DFT results

We ran PW91 on CoSi in P63/mmc (initial structure: wurtzite) (remark: doubtful: it includes the strain energy of another functional's geometry) and found that its energy relative to the P213 structure is 639.0 meV/atom.

When B2 RuSi is calculated with DFT (PBEsol) (remark: doubtful: it includes the strain energy of another functional's geometry), the energy relative to the P213 structure is -13.04 meV/atom.

We ran vdW-DF on FeSi in Pm-3m and found that its energy relative to the P213 structure is 57.73 meV/atom.

When RuGe in P63/mmc (starting from the NiAs-type structure) is calculated with PET-OMat-S (machine-learned potential), the energy relative to the P213 structure is 142.2 meV/atom.

We ran r2SCAN meta-GGA on SnHf in Pm-3m (remark: doubtful: it includes the strain energy of another functional's geometry) and found that its energy relative to the P213 structure is 252.4 meV/atom.